## NbH [I4/mmm], +0.75% biaxial strain in the (001) plane
rSCAN results
density of states within about 0.2 eV of the Fermi level: 0.385 states/eV per atom
mean Fermi velocity: 5.912 10⁵ m/s

## CdC2Se2 [Pc]
PBEsol+D3(BJ) results
remark: doubtful
density of states within about 0.2 eV of the Fermi level: 0.073 states/eV per atom

## In3ScB3 [R3m], +3% biaxial strain in the (0001) plane
r²SCAN results
density of states within about 0.2 eV of the Fermi level: 0.346 states/eV per atom

## Ba2TiNbO6 [P4/mmm]
AM05 results
density of states within about 0.2 eV of the Fermi level: 0.203 states/eV per atom

## TiZrSi4 [Amm2], +3% biaxial strain in the (001) plane
PW91 results
density of states within about 0.2 eV of the Fermi level: 0.283 states/eV per atom

## WV2TiN4 [Pmm2], +0.8% biaxial strain in the (001) plane
WC results
density of states within about 0.2 eV of the Fermi level: 0.144 states/eV per atom

## Cd4Pt [P4/nbm]
PBEsol results
remark: doubtful
density of states within about 0.2 eV of the Fermi level: 0.271 states/eV per atom

## Fe4Mn [R-3m]
LDA results
remark: doubtful
density of states within about 0.2 eV of the Fermi level: 1.572 states/eV per atom